Calculated properties

formula; space group; theory; calculated lowest direct band-gap energy E_dir [eV]
rhombohedral SrBi2Sc2O7; R32; HSE06; 4.917